Relaxed structures from a DFT study of S substituting for Ir at the coincidence interface of IrAl(110) with O-terminated α-quartz SiO2(0001)

They can include metastable forms and reference structures, such as a clean host or a free molecule. Learned potentials proposed many of the starting structures, and made any amorphous part.

A periodic cell (Al63Ir62O72SSi30), relaxed in r2SCAN with the first 38 atoms held:
228
Lattice="0 8.4671 0 -14.9678 0 0 -0.5509 -0.9643 24.3807" pbc="T T T"
Al -13.237 5.798 0.03
Ir -11.654 3.869 0.143
Al -4.306 5.952 0.079
Ir -8.662 8.091 0.149
Ir -5.742 3.913 0.219
Ir -14.893 3.962 0.206
Ir -8.649 4.043 0.19
Ir -2.746 4.045 0.237
Ir -14.695 8.234 0.212
Ir -11.917 8.236 0.198
Ir -2.844 8.154 0.217
Ir -5.69 8.269 0.213
Si -12.215 1.579 21.498
Si -9.733 5.807 21.552
Si -14.733 5.739 21.717
Si -7.29 1.727 21.75
Si -2.18 1.705 21.793
Si -4.706 5.992 21.775
O -13.592 0.952 21.983
O -0.994 4.904 22.312
O -10.976 5.304 22.412
O -5.91 1.82 22.624
O -8.476 5.984 22.592
O -3.346 6.146 22.655
O -8.473 1.477 22.832
O -11.264 1.665 22.831
O -3.3 1.253 22.92
O -0.937 1.65 22.893
O -5.817 5.534 22.92
O -13.713 5.913 22.992
Al -14.182 0.908 23.604
Al -2.096 5.154 23.636
Al -4.886 0.878 23.799
Al -7.585 5.045 23.811
Al -10.874 5.057 24.145
Al -10.785 0.637 24.218
Al -1.925 0.715 24.338
Al -7.863 0.76 24.372
Al -13.239 3.759 2.094
Al -10.242 3.787 2.137
Al -10.269 8.012 2.076
Al -1.265 8.016 2.149
Ir -14.766 1.708 2.212
Ir -11.748 1.668 2.193
Ir -8.779 1.661 2.15
Ir -5.771 1.686 2.21
Ir -2.774 1.674 2.197
Al -7.262 3.798 2.171
Al -4.262 3.775 2.194
Al -1.292 3.808 2.23
Ir -14.741 5.902 2.195
Ir -11.764 5.897 2.16
Ir -8.781 5.914 2.179
Ir -5.779 5.911 2.193
Ir -2.762 5.933 2.236
Al -13.276 8.038 2.217
Al -7.259 8.006 2.166
Al -4.272 8.039 2.222
Al -10.29 1.676 4.239
Al -7.266 1.675 4.234
Al -13.265 5.908 4.247
Al -10.258 5.912 4.235
Al -7.287 5.917 4.243
Al -13.261 1.683 4.273
Al -4.257 1.679 4.279
Al -1.278 1.682 4.277
Ir -14.744 3.785 4.326
Ir -11.768 3.799 4.286
Ir -8.77 3.776 4.273
Ir -5.773 3.795 4.295
Ir -2.774 3.794 4.315
Al -4.274 5.918 4.254
Al -1.268 5.919 4.28
Ir -14.759 8.037 4.32
Ir -11.765 8.01 4.29
Ir -8.782 8.035 4.271
Ir -5.773 8.022 4.297
Ir -2.762 8.029 4.321
Ir -8.767 1.675 6.335
Ir -8.768 5.904 6.342
Ir -14.758 1.666 6.442
Ir -11.773 1.673 6.377
Ir -5.768 1.66 6.356
Ir -2.762 1.675 6.401
Al -13.271 3.782 6.448
Al -10.271 3.792 6.401
Al -7.25 3.795 6.397
Al -4.289 3.787 6.403
Ir -14.754 5.915 6.393
Ir -11.771 5.908 6.373
Ir -5.774 5.913 6.358
Ir -2.774 5.9 6.369
Al -10.286 8.027 6.394
Al -7.273 8.02 6.395
Al -4.249 8.026 6.429
Al -1.259 3.776 6.452
Al -13.261 8.035 6.454
Al -1.293 8.041 6.471
Al -10.23 1.683 8.445
Al -7.261 1.696 8.438
Ir -8.747 3.808 8.428
Ir -2.809 3.808 8.434
Ir -8.774 8.026 8.417
Al -4.263 1.664 8.503
Ir -11.741 3.783 8.466
Ir -5.741 3.799 8.458
Al -13.282 5.887 8.511
Al -10.244 5.918 8.456
Al -7.252 5.897 8.507
Al -4.28 5.933 8.495
Al -1.309 5.911 8.506
Ir -5.792 8.017 8.455
Ir -2.781 8.031 8.504
Ir -11.752 8.064 8.511
Al -13.283 1.684 8.637
Ir -14.754 3.765 8.578
Ir -14.755 8.034 8.551
Al -1.241 1.681 8.793
Ir -5.793 1.636 10.465
Ir -8.75 1.689 10.466
Ir -11.767 5.876 10.451
Ir -8.74 5.931 10.515
Ir -5.781 5.863 10.546
Al -7.316 -0.402 10.604
Ir -2.954 1.439 10.643
Ir -11.599 1.735 10.583
Al -10.217 3.872 10.646
Ir -14.846 5.875 10.559
Ir -2.794 6.038 10.552
Ir -1.442 3.67 10.838
Ir -13.381 8.014 10.843
Ir -4.152 3.774 10.904
Al -13.545 3.708 11.077
Al -10.302 7.876 11.106
Al -1.18 -0.352 11.217
Al -7.206 3.626 11.157
Al -4.493 7.871 11.34
S -13.305 1.371 12.031
Al -7.272 5.888 12.537
Al -9.854 1.608 12.596
Al -4.632 1.789 12.613
Al -12.848 5.969 12.585
Al -2.075 5.221 12.769
Al -1.204 2.322 12.902
O -10.354 -0.078 12.99
O -1.073 0.369 13.002
O -13.243 4.223 12.956
O -7.504 4.154 13.02
O -4.878 -0.006 13.11
O -2.318 3.747 13.788
O -1.993 6.554 13.893
O -6.888 6.862 13.876
O -9.433 2.543 13.956
O -12.142 6.671 13.983
O -14.94 2.546 14.122
O -4.558 2.481 14.177
Si -8.395 3.695 14.347
Si -5.859 -0.492 14.365
Si -1.322 -0.544 14.39
Si -13.831 3.643 14.416
Si -11.137 7.852 14.361
Si -3.557 3.519 14.845
O -6.701 0.776 14.897
O -9.187 4.999 14.873
O -11.924 0.642 14.988
O -14.487 4.969 15.061
O -4.305 4.907 15.164
O -2.215 0.495 15.271
O -12.643 3.101 15.383
O -9.988 7.411 15.409
O -15.029 7.5 15.353
O -7.364 3.234 15.499
O -4.935 7.429 15.57
Si -12.094 1.766 16.135
Si -6.928 1.808 16.12
Si -9.481 6.035 16.083
O -2.838 2.936 16.165
Si -14.565 6.149 16.153
Si -4.513 6.052 16.286
Si -2.224 1.492 16.552
O -10.665 2.02 16.849
O -8.133 6.296 16.929
O -13.128 6.362 16.851
O -5.576 2.005 16.977
O -8.114 1.263 17.067
O -0.75 1.714 17.128
O -10.636 5.468 17.06
O -3.135 6.304 17.063
O -13.14 1.266 17.267
O -0.638 5.68 17.311
O -5.627 5.595 17.356
O -3.219 0.915 17.684
Si -9.515 1.451 17.841
Si -12.013 5.754 17.858
Si -7.086 5.735 18.019
Si -14.489 1.449 18.131
Si -2.027 5.821 18.117
Si -4.649 1.477 18.186
O -9.903 0.009 18.454
O -12.475 4.348 18.501
O -7.527 4.281 18.555
O -5.377 0.233 18.88
O -2.492 4.455 18.86
O -14.811 0.115 18.989
O -9.337 2.482 19.073
O -11.809 6.817 19.051
O -14.367 2.691 19.154
O -4.431 2.683 19.239
O -7.032 6.729 19.301
O -1.892 6.94 19.263
Si -10.809 -0.55 19.676
Si -8.453 3.654 19.721
Si -13.313 3.765 19.756
Si -3.492 3.786 19.938
Si -6.225 -0.535 19.996
Si -0.919 -0.5 20.022
O -11.604 0.683 20.309
O -9.404 4.773 20.35
O -14.106 4.981 20.446
O -1.895 0.634 20.648
O -4.469 4.878 20.635
O -7.235 0.476 20.727
O -9.934 7.249 20.846
O -12.376 3.061 20.858
O -7.5 3.082 20.905
O -2.615 3.075 21.104
O -5.178 7.369 21.106
O -15.152 7.216 21.232

A periodic cell (Al63Ir62O72SSi30), relaxed in r2SCAN with the first 38 atoms held:
228
Lattice="0 8.4671 0 -14.9678 0 0 -0.5509 -0.9643 24.3807" pbc="T T T"
Al -13.237 5.798 0.03
Ir -11.654 3.869 0.143
Al -4.306 5.952 0.079
Ir -8.662 8.091 0.149
Ir -5.742 3.913 0.219
Ir -14.893 3.962 0.206
Ir -8.649 4.043 0.19
Ir -2.746 4.045 0.237
Ir -14.695 8.234 0.212
Ir -11.917 8.236 0.198
Ir -2.844 8.154 0.217
Ir -5.69 8.269 0.213
Si -12.215 1.579 21.498
Si -9.733 5.807 21.552
Si -14.733 5.739 21.717
Si -7.29 1.727 21.75
Si -2.18 1.705 21.793
Si -4.706 5.992 21.775
O -13.592 0.952 21.983
O -0.994 4.904 22.312
O -10.976 5.304 22.412
O -5.91 1.82 22.624
O -8.476 5.984 22.592
O -3.346 6.146 22.655
O -8.473 1.477 22.832
O -11.264 1.665 22.831
O -3.3 1.253 22.92
O -0.937 1.65 22.893
O -5.817 5.534 22.92
O -13.713 5.913 22.992
Al -14.182 0.908 23.604
Al -2.096 5.154 23.636
Al -4.886 0.878 23.799
Al -7.585 5.045 23.811
Al -10.874 5.057 24.145
Al -10.785 0.637 24.218
Al -1.925 0.715 24.338
Al -7.863 0.76 24.372
Ir -8.774 1.664 2.147
Al -13.236 3.765 2.09
Al -10.237 3.792 2.133
Al -10.264 8.015 2.074
Al -1.264 8.021 2.146
Ir -14.764 1.713 2.199
Ir -11.741 1.67 2.181
Ir -5.772 1.691 2.208
Ir -2.778 1.68 2.188
Al -7.26 3.803 2.171
Al -4.263 3.783 2.194
Al -1.295 3.816 2.226
Ir -14.741 5.907 2.188
Ir -11.76 5.904 2.152
Ir -8.776 5.918 2.176
Ir -5.777 5.915 2.193
Ir -2.762 5.939 2.235
Al -13.274 8.042 2.213
Al -7.257 8.011 2.165
Al -4.272 8.043 2.221
Al -13.248 1.693 4.247
Al -10.278 1.681 4.228
Al -7.268 1.682 4.239
Al -13.264 5.914 4.238
Al -10.251 5.917 4.229
Al -7.283 5.922 4.242
Al -4.268 1.689 4.264
Al -1.279 1.692 4.253
Ir -14.744 3.797 4.307
Ir -11.759 3.805 4.263
Ir -8.763 3.781 4.27
Ir -5.771 3.803 4.298
Ir -2.777 3.807 4.311
Al -4.269 5.927 4.258
Al -1.262 5.929 4.279
Ir -14.755 8.045 4.309
Ir -11.757 8.012 4.277
Ir -8.775 8.04 4.269
Ir -5.773 8.029 4.295
Ir -2.761 8.038 4.316
Ir -11.759 1.684 6.344
Ir -8.77 1.68 6.343
Ir -11.76 5.901 6.347
Ir -8.757 5.909 6.34
Ir -14.749 1.688 6.393
Ir -5.768 1.669 6.355
Ir -2.77 1.69 6.365
Al -13.271 3.799 6.412
Al -10.262 3.795 6.389
Al -7.25 3.801 6.405
Al -4.279 3.805 6.413
Al -1.263 3.804 6.444
Ir -14.745 5.916 6.394
Ir -5.769 5.926 6.359
Ir -2.766 5.918 6.375
Al -13.24 8.035 6.43
Al -10.278 8.032 6.39
Al -7.27 8.031 6.399
Al -4.251 8.036 6.425
Al -1.28 8.041 6.463
Ir -11.77 3.802 8.42
Ir -8.765 3.808 8.432
Al -10.225 5.919 8.444
Ir -8.765 8.039 8.422
Al -13.242 1.674 8.511
Al -10.283 1.679 8.493
Al -7.267 1.708 8.455
Al -4.262 1.686 8.485
Al -1.306 1.691 8.536
Ir -14.749 3.816 8.539
Ir -5.745 3.809 8.451
Ir -2.79 3.826 8.454
Al -13.265 5.934 8.53
Al -7.248 5.902 8.513
Al -4.273 5.941 8.488
Ir -14.72 8.047 8.463
Ir -11.712 8.023 8.457
Ir -5.787 8.034 8.462
Ir -2.785 8.056 8.49
Al -1.286 5.943 8.556
Ir -14.782 1.636 10.514
Ir -8.787 1.688 10.48
Ir -5.756 1.677 10.469
Ir -11.745 1.77 10.524
Ir -11.703 5.882 10.467
Ir -8.714 5.926 10.52
Ir -5.758 5.885 10.549
Al -7.317 -0.376 10.604
Ir -2.873 1.571 10.6
Al -10.279 3.841 10.594
Ir -14.76 6.026 10.558
Ir -2.819 6.129 10.575
Ir -1.393 3.814 10.898
Ir -4.112 3.853 10.995
Al -10.293 7.918 11.042
Al -13.413 3.775 11.066
Al -7.221 3.628 11.155
Al -4.531 7.948 11.298
S -14.101 -0.395 11.426
Al -1.543 -0.331 11.497
Al -7.229 5.889 12.531
Al -9.923 1.679 12.573
Al -4.602 1.836 12.615
Al -12.236 5.646 12.717
Al -2.244 5.154 12.823
Al -1.182 2.305 12.926
O -10.44 0.003 12.964
O -13.064 4.105 13.013
O -7.507 4.163 13.019
O -4.858 0.018 13.093
O -1.391 0.395 13.22
O -9.475 2.591 13.948
O -2.274 3.654 13.862
O -6.869 6.876 13.861
O -14.804 2.425 14.026
O -2.109 6.487 13.951
O -11.965 6.595 14.09
O -4.536 2.424 14.223
Si -8.398 3.706 14.348
Si -5.826 -0.49 14.351
Si -13.774 3.56 14.423
Si -11.069 7.886 14.388
Si -1.469 7.839 14.538
O -6.672 0.758 14.923
Si -3.529 3.437 14.912
O -9.164 5.028 14.879
O -11.94 0.598 15.042
O -14.489 4.866 15.048
O -4.26 4.84 15.212
O -15.087 7.399 15.355
O -9.856 7.493 15.387
O -12.623 3.067 15.455
O -7.367 3.214 15.489
O -4.909 7.378 15.536
O -2.317 0.3 15.554
Si -6.901 1.803 16.129
Si -14.595 6.052 16.137
Si -9.446 6.085 16.077
Si -12.071 1.73 16.188
O -2.825 2.856 16.232
Si -4.5 6.021 16.293
Si -2.229 1.43 16.697
O -13.173 6.308 16.848
O -10.626 1.992 16.859
O -5.539 2.008 16.98
O -10.645 5.546 17.016
O -8.114 6.305 16.952
O -8.07 1.266 17.103
O -3.143 6.303 17.096
O -0.718 1.679 17.158
O -13.1 1.234 17.333
O -0.667 5.572 17.294
O -5.624 5.579 17.359
Si -12.017 5.766 17.844
O -3.198 0.965 17.896
Si -9.481 1.437 17.861
Si -7.076 5.721 18.035
Si -2.031 5.779 18.126
Si -14.461 1.437 18.172
Si -4.684 1.491 18.249
O -9.875 -0.005 18.468
O -7.53 4.262 18.548
O -12.425 4.354 18.519
O -5.441 0.229 18.872
O -2.533 4.419 18.857
O -14.794 0.115 19.037
O -11.827 6.847 19.024
O -9.334 2.47 19.094
O -14.346 2.705 19.162
O -4.536 2.699 19.31
O -7.027 6.69 19.335
O -1.847 6.898 19.266
Si -10.813 -0.547 19.672
Si -8.45 3.65 19.727
Si -13.289 3.779 19.762
Si -6.244 -0.549 20.013
Si -0.919 -0.512 20.042
Si -3.527 3.775 19.952
O -11.603 0.692 20.302
O -9.399 4.776 20.349
O -14.095 4.997 20.441
O -4.478 4.89 20.635
O -7.253 0.463 20.742
O -1.906 0.617 20.659
O -9.952 7.244 20.847
O -12.37 3.069 20.873
O -7.493 3.084 20.909
O -2.625 3.068 21.1
O -5.174 7.377 21.113
O -15.159 7.22 21.262

A slab (Al63Ir62O72SSi30), relaxed in r2SCAN with the first 38 atoms held:
228
Lattice="0 8.4671 0 -14.9678 0 0 0 0 37.18" pbc="T T F"
Si -12.215 1.579 15.008
Si -9.733 5.807 15.061
Si -14.733 5.739 15.227
Si -7.29 1.727 15.259
Si -2.18 1.705 15.303
Si -4.706 5.992 15.285
O -13.592 0.952 15.493
O -0.994 4.904 15.822
O -10.976 5.304 15.922
O -5.91 1.82 16.134
O -8.476 5.984 16.102
O -3.346 6.146 16.165
O -8.473 1.477 16.342
O -11.264 1.665 16.34
O -3.3 1.253 16.43
O -0.937 1.65 16.403
O -5.817 5.534 16.43
O -13.713 5.913 16.502
Al -14.182 0.908 17.114
Al -2.096 5.154 17.146
Al -4.886 0.878 17.309
Al -7.585 5.045 17.321
Al -10.785 0.637 17.728
Al -10.874 5.057 17.655
Al -1.925 0.715 17.847
Al -7.863 0.76 17.882
Al -13.788 4.834 17.921
Ir -12.205 2.905 18.034
Al -4.857 4.988 17.969
Ir -9.213 7.127 18.039
Ir -6.293 2.949 18.109
Ir -0.476 2.998 18.096
Ir -9.199 3.079 18.081
Ir -3.297 3.081 18.127
Ir -3.395 7.19 18.108
Ir -12.468 7.272 18.088
Ir -6.241 7.305 18.103
Ir -0.278 7.27 18.103
O -8.784 2.973 6.511
O -11.353 7.251 6.539
O -6.068 7.251 6.506
O -13.94 2.915 6.643
O -3.561 3.073 6.627
O -1.343 7.323 6.618
O -4.601 2.249 7.548
O -7.073 6.503 7.526
O -12.173 6.41 7.647
O -2.258 6.452 7.622
O -9.66 2.238 7.651
O -14.808 2.132 7.754
Si -8.688 3.484 8.042
Si -11.264 7.683 8.095
Si -6.127 7.717 8.052
Si -13.859 3.381 8.19
Si -3.711 3.448 8.192
Si -1.345 7.67 8.197
O -6.766 0.636 8.502
O -9.306 4.87 8.515
O -11.973 0.527 8.653
O -14.519 4.74 8.696
O -4.415 4.789 8.686
O -2.049 0.507 8.782
O -7.416 3.15 8.978
O -9.953 7.38 8.989
O -12.582 3.053 9.117
O -4.96 7.347 9.104
O -0.108 7.288 9.157
O -2.579 3.051 9.272
Si -6.921 1.759 9.641
Si -9.426 6.001 9.655
Si -12.03 1.679 9.776
Si -14.522 5.912 9.802
Si -4.468 5.964 9.783
Si -2.071 1.652 9.911
O -10.563 1.951 10.392
O -5.516 2.028 10.404
O -13.037 6.184 10.368
O -3.012 6.207 10.442
O -7.993 6.259 10.367
O -0.61 1.882 10.55
O -8.012 1.249 10.714
O -10.497 5.495 10.754
O -13.053 1.205 10.943
O -0.546 5.467 11.013
O -5.508 5.553 10.953
O -3.106 1.202 11.081
Si -9.444 1.413 11.431
Si -11.936 5.699 11.453
Si -7.002 5.727 11.533
Si -4.59 1.521 11.632
Si -2.013 5.74 11.628
Si -14.474 1.467 11.661
O -9.86 8.439 12.018
O -12.391 4.293 12.091
O -7.498 4.297 12.092
O -5.233 0.208 12.31
O -2.579 4.405 12.344
O -14.941 0.13 12.437
O -9.311 2.477 12.637
O -11.837 6.823 12.605
O -14.355 2.675 12.726
O -1.956 6.906 12.741
O -4.505 2.667 12.771
O -6.984 6.783 12.763
Si -10.816 7.914 13.216
Si -8.434 3.673 13.255
Si -13.298 3.753 13.312
Si -6.139 7.972 13.446
Si -3.545 3.759 13.459
Si -0.986 7.943 13.507
O -11.605 0.706 13.804
O -9.402 4.804 13.839
O -14.095 4.983 13.962
O -7.146 0.54 14.161
O -1.943 0.605 14.17
O -4.498 4.86 14.161
O -12.371 3.077 14.431
O -9.95 7.266 14.4
O -7.51 3.116 14.464
O -2.626 3.065 14.601
O -5.147 7.372 14.59
O -0.203 7.199 14.694
Ir -9.329 0.699 20.047
Al -13.788 2.796 19.978
Al -10.791 2.824 20.025
Ir -12.312 4.936 20.047
Al -10.818 7.05 19.96
Al -1.823 7.051 20.033
Ir -12.291 0.708 20.071
Ir -6.335 0.722 20.109
Ir -3.334 0.712 20.084
Ir -0.349 0.745 20.092
Al -7.814 2.837 20.064
Al -4.821 2.811 20.083
Al -1.848 2.846 20.116
Ir -6.335 4.95 20.093
Ir -0.327 4.941 20.076
Ir -9.33 4.951 20.076
Ir -3.321 4.969 20.132
Al -7.814 7.044 20.058
Al -13.823 7.075 20.1
Al -4.828 7.076 20.113
Al -13.789 0.723 22.137
Al -10.839 0.714 22.14
Al -7.84 0.713 22.141
Al -1.83 0.718 22.145
Al -13.817 4.942 22.124
Al -10.809 4.948 22.124
Al -7.841 4.953 22.148
Al -4.828 0.717 22.158
Ir -12.313 2.83 22.164
Ir -9.324 2.814 22.18
Ir -6.333 2.832 22.204
Ir -3.335 2.833 22.204
Ir -0.325 2.823 22.197
Al -4.831 4.953 22.155
Al -1.818 4.952 22.167
Ir -12.307 7.054 22.164
Ir -9.336 7.07 22.176
Ir -6.335 7.059 22.201
Ir -3.321 7.061 22.214
Ir -0.342 7.071 22.189
Ir -12.313 4.934 24.234
Ir -12.316 0.71 24.283
Ir -9.335 0.71 24.282
Ir -6.345 0.703 24.266
Ir -3.329 0.7 24.257
Ir -0.31 0.705 24.274
Al -13.798 2.824 24.31
Al -10.841 2.82 24.288
Al -7.824 2.833 24.294
Al -4.826 2.83 24.296
Al -1.823 2.819 24.303
Ir -9.324 4.942 24.266
Ir -3.325 4.936 24.289
Ir -0.335 4.938 24.281
Ir -6.324 4.953 24.287
Al -13.803 7.061 24.274
Al -10.834 7.067 24.287
Al -7.842 7.064 24.283
Al -4.821 7.057 24.304
Al -1.816 7.061 24.333
Al -4.872 0.702 26.345
Ir -12.342 7.042 26.333
Al -7.853 0.722 26.418
Al -1.781 0.685 26.358
Ir -12.323 2.789 26.405
Ir -9.328 2.836 26.355
Ir -6.332 2.832 26.359
Ir -3.329 2.758 26.36
Ir -0.318 2.81 26.374
Al -13.823 4.937 26.407
Al -10.84 4.942 26.366
Al -7.818 4.947 26.41
Al -4.787 4.931 26.427
Al -1.868 4.932 26.44
Ir -9.33 7.069 26.364
Ir -6.353 7.065 26.374
Ir -3.339 7.078 26.373
Ir -0.301 7.053 26.375
Al -10.893 0.703 26.509
Al -13.755 0.67 26.592
Ir -3.359 0.668 28.344
Ir -6.27 0.752 28.442
Ir -12.348 4.906 28.412
Ir -9.42 0.754 28.483
Ir -0.506 0.779 28.52
Al -7.782 2.776 28.542
Al -10.746 2.954 28.53
Ir -9.274 4.974 28.453
Ir -6.319 5.006 28.482
Ir -0.349 4.953 28.455
Ir -3.359 5.216 28.528
Al -10.818 6.949 28.494
Al -13.842 2.861 28.598
Al -4.926 7.123 28.626
Al -1.691 7.09 28.597
Al -7.839 7.206 28.572
Ir -4.693 2.954 28.776
Ir -2.019 2.956 28.767
Ir -13.261 7.552 28.978
Al -11.454 0.599 29.741
S -13.595 1.132 30.271
Al -13.814 5.634 30.252
Al -4.82 1.162 30.412
Al -7.832 4.995 30.352
Al -2.072 1.185 30.456
Al -3.352 3.687 30.662

A slab (Al63Ir62O72SSi30), relaxed in r2SCAN with the first 38 atoms held:
228
Lattice="0 8.4671 0 -14.9678 0 0 0 0 37.18" pbc="T T F"
Si -12.215 1.579 15.008
Si -9.733 5.807 15.061
Si -14.733 5.739 15.227
Si -7.29 1.727 15.259
Si -2.18 1.705 15.303
Si -4.706 5.992 15.285
O -13.592 0.952 15.493
O -0.994 4.904 15.822
O -10.976 5.304 15.922
O -5.91 1.82 16.134
O -8.476 5.984 16.102
O -3.346 6.146 16.165
O -8.473 1.477 16.342
O -11.264 1.665 16.34
O -3.3 1.253 16.43
O -0.937 1.65 16.403
O -5.817 5.534 16.43
O -13.713 5.913 16.502
Al -14.182 0.908 17.114
Al -2.096 5.154 17.146
Al -4.886 0.878 17.309
Al -7.585 5.045 17.321
Al -10.785 0.637 17.728
Al -10.874 5.057 17.655
Al -1.925 0.715 17.847
Al -7.863 0.76 17.882
Al -13.788 4.834 17.921
Ir -12.205 2.905 18.034
Al -4.857 4.988 17.969
Ir -9.213 7.127 18.039
Ir -6.293 2.949 18.109
Ir -0.476 2.998 18.096
Ir -9.199 3.079 18.081
Ir -3.297 3.081 18.127
Ir -3.395 7.19 18.108
Ir -12.468 7.272 18.088
Ir -6.241 7.305 18.103
Ir -0.278 7.27 18.103
O -8.782 2.973 6.51
O -11.351 7.25 6.537
O -6.066 7.252 6.504
O -13.939 2.916 6.641
O -3.56 3.073 6.625
O -1.343 7.324 6.617
O -4.601 2.25 7.545
O -7.072 6.504 7.524
O -12.172 6.41 7.645
O -2.257 6.452 7.621
O -9.658 2.238 7.65
O -14.809 2.132 7.751
Si -8.686 3.485 8.04
Si -11.264 7.683 8.093
Si -6.125 7.718 8.05
Si -13.86 3.381 8.189
Si -3.71 3.448 8.19
Si -1.345 7.67 8.196
O -6.764 0.637 8.499
O -9.304 4.871 8.513
O -11.972 0.528 8.65
O -14.52 4.74 8.695
O -4.414 4.789 8.685
O -2.049 0.507 8.782
O -7.414 3.151 8.977
O -9.953 7.381 8.989
O -12.583 3.052 9.116
O -4.959 7.347 9.102
O -0.107 7.288 9.155
O -2.579 3.051 9.271
Si -6.92 1.76 9.64
Si -9.425 6.001 9.653
Si -12.031 1.678 9.775
Si -14.522 5.912 9.8
Si -4.467 5.965 9.781
Si -2.071 1.652 9.911
O -10.563 1.95 10.391
O -5.516 2.027 10.404
O -13.037 6.183 10.367
O -3.011 6.206 10.442
O -7.993 6.26 10.366
O -0.609 1.882 10.549
O -8.013 1.248 10.71
O -10.497 5.494 10.752
O -13.053 1.203 10.942
O -0.545 5.468 11.012
O -5.508 5.554 10.951
O -3.105 1.203 11.08
Si -9.443 1.414 11.429
Si -11.935 5.699 11.452
Si -7.002 5.728 11.532
Si -4.589 1.522 11.632
Si -2.013 5.741 11.628
Si -14.474 1.467 11.661
O -9.858 8.44 12.019
O -12.389 4.294 12.091
O -7.496 4.299 12.093
O -5.23 0.209 12.312
O -2.577 4.407 12.345
O -14.94 0.132 12.438
O -9.31 2.479 12.635
O -11.836 6.825 12.603
O -14.354 2.676 12.724
O -1.956 6.908 12.74
O -4.504 2.669 12.769
O -6.983 6.785 12.761
Si -10.815 7.915 13.216
Si -8.433 3.674 13.254
Si -13.297 3.754 13.312
Si -6.139 7.973 13.446
Si -3.545 3.76 13.458
Si -0.985 7.943 13.507
O -11.605 0.706 13.804
O -9.402 4.803 13.839
O -14.095 4.983 13.963
O -7.146 0.54 14.161
O -1.943 0.604 14.171
O -4.498 4.86 14.162
O -12.371 3.077 14.431
O -9.951 7.266 14.4
O -7.51 3.116 14.464
O -2.626 3.064 14.601
O -5.148 7.372 14.59
O -0.203 7.199 14.694
Ir -9.324 0.694 20.047
Al -13.792 2.795 19.978
Al -10.789 2.821 20.023
Al -10.814 7.043 19.959
Al -1.825 7.047 20.029
Ir -12.291 0.702 20.07
Ir -6.332 0.717 20.109
Ir -3.34 0.71 20.082
Ir -0.354 0.744 20.086
Al -7.809 2.834 20.066
Al -4.821 2.81 20.087
Al -1.852 2.845 20.116
Ir -12.313 4.931 20.052
Ir -9.329 4.946 20.082
Ir -6.331 4.945 20.098
Ir -0.331 4.937 20.077
Ir -3.324 4.965 20.14
Al -7.811 7.036 20.057
Al -13.825 7.069 20.097
Al -4.83 7.07 20.111
Al -13.799 0.722 22.121
Al -10.828 0.706 22.117
Al -7.824 0.705 22.142
Al -1.846 0.719 22.131
Al -13.825 4.937 22.132
Al -10.811 4.94 22.134
Al -4.828 0.714 22.163
Ir -12.314 2.831 22.163
Ir -9.319 2.805 22.179
Ir -6.326 2.826 22.212
Ir -3.338 2.828 22.217
Ir -0.335 2.825 22.197
Al -7.837 4.945 22.151
Al -4.828 4.945 22.171
Al -1.818 4.948 22.178
Ir -12.306 7.039 22.166
Ir -6.33 7.05 22.203
Ir -9.331 7.061 22.178
Ir -3.327 7.058 22.213
Ir -0.346 7.066 22.177
Ir -12.305 0.708 24.241
Ir -0.341 0.704 24.235
Ir -9.329 0.696 24.273
Ir -6.328 0.695 24.274
Ir -3.333 0.703 24.28
Al -13.823 2.83 24.294
Al -10.823 2.82 24.273
Al -7.821 2.817 24.294
Al -4.807 2.826 24.34
Al -1.842 2.831 24.334
Ir -12.324 4.922 24.272
Ir -9.322 4.927 24.275
Ir -6.329 4.936 24.291
Ir -3.316 4.932 24.308
Ir -0.338 4.942 24.293
Al -13.808 7.048 24.254
Al -10.827 7.048 24.277
Al -4.818 7.048 24.315
Al -7.829 7.051 24.285
Al -1.833 7.051 24.301
Al -13.793 0.723 26.336
Ir -12.315 7.067 26.324
Ir -0.303 7.095 26.334
Al -10.823 0.697 26.422
Al -7.827 0.7 26.381
Al -4.847 0.705 26.403
Al -1.835 0.734 26.374
Ir -12.303 2.798 26.362
Ir -9.324 2.81 26.372
Ir -6.345 2.824 26.37
Ir -0.357 2.837 26.387
Al -10.842 4.934 26.38
Al -7.829 4.934 26.425
Al -4.805 4.939 26.416
Ir -9.329 7.047 26.369
Ir -6.344 7.044 26.372
Ir -3.297 7.07 26.369
Ir -3.371 2.812 26.45
Al -13.859 4.958 26.506
Al -1.795 4.915 26.561
Ir -6.331 0.631 28.439
Ir -3.31 0.665 28.424
Ir -0.332 0.759 28.371
Ir -12.316 4.886 28.428
Ir -12.337 0.68 28.465
Ir -9.33 0.712 28.488
Ir -9.322 4.921 28.473
Ir -6.351 5.036 28.473
Ir -3.377 5.071 28.471
Al -10.892 6.979 28.525
Al -13.728 2.752 28.579
Al -10.833 2.849 28.557
Al -7.744 2.76 28.561
Ir -13.983 6.943 28.637
Al -1.647 7.027 28.587
Al -7.87 7.113 28.562
Al -4.807 7.085 28.572
Ir -4.952 2.885 28.866
Ir -1.211 3.325 29.013
Al -14.546 4.968 29.746
Al -10.842 0.661 30.342
Al -1.73 1.219 30.294
Al -4.802 1.027 30.372
Al -7.845 4.953 30.36
Al -3.306 3.322 30.48
S -1.907 5.122 30.602
